Computed values

Within DFT-r2SCAN, NdPtSn (space group P-62m) is found to have a volume per atom of 23.0 Å³/atom.
Na₅PuO₅ (space group C2/m) was studied in r2SCAN+U, where its mean Bader effective charge Q_B of Na equals 0.85 e, its mean Bader effective charge Q_B of Pu equals 2.51 e and its mean Bader effective charge Q_B of O equals -1.36 e.
Sn₆Te₅S (space group C2/m) was studied in r2SCAN+rVV10, where its stiffness coefficient c44 equals 48.2 GPa, its stiffness coefficient c55 equals 49.1 GPa, its stiffness coefficient c66 equals 32.3 GPa, its stiffness coefficient c15 equals -23.3 GPa, its stiffness coefficient c25 equals 23.3 GPa and its stiffness coefficient c35 equals -0.4 GPa.
Within r2SCAN+rVV10, Rb₃LiTl₄Br₈ (space group C2/m) is found to have an E_f of -1.37 eV/atom.
ThCu₄Al₈ (space group I4/mmm) was studied in DFT-r2SCAN, where its shear modulus of elasticity equals 61.8 GPa, its modulus of elasticity equals 157 GPa, its negative ratio of transverse to axial strain equals 0.27, its density equals 5.81 g/cm^3, its K equals 115 GPa and its universal elastic anisotropy index equals 0.03.
Within r2SCAN+U shifted to the HSE06 gap, Mg3Fe3(PO4)4 (space group P1) is found to have a direct absorption edge (α = 1 μm⁻¹) of 4.07 eV, a calculated excess of the optical onset over the energy gap of 0.14 eV, a direct absorption edge (α = 10 μm⁻¹) of 6.75 eV, an α_dir(589 nm) of 0.00 per μm and a maximum theoretical PV efficiency for a 0.5-micrometer-thick absorber (direct absorption only) of 0.0 %.
K3NbS4 (space group Pnma) was studied in r2SCAN+rVV10, where its Nb–S nearest-neighbor distance equals 2.27 Å and its K–S nearest-neighbor distance equals 3.10 Å.
Hf₃VRu₄ (space group P4/mmm) was studied in r2SCAN + SOC, where its magneto-crystalline anisotropy energy density K_MCA equals 0.067 MJ/m³ and its E_MAE equals 0.054 meV per magnetic atom.